Computed values

| Crystal | System | Method | Remark | min. Hf-O bond distance [Å] | Maximum bond distance r_max(Hf–O) [Å] | r(Hf_ads–O_surf) [Å] | Vertical position with respect to the top non-H surface atom prior to adsorption [Å] |
|---|---|---|---|---|---|---|---|
| amorphous SiO₂ with 4.1 OH groups/nm² | Hf atom (bonded to 4 O, and to O of the surface) of intact adsorbed Hf(OiPr)4, θ = 0.34 nm⁻² | r²SCAN+rVV10 | one small patch, and a learned potential made the glass; the surface is metastable, as it has a lower form; at best metastable, as a reacted form is lower | 1.91 | 2.01 | 2.42 | 1.6 |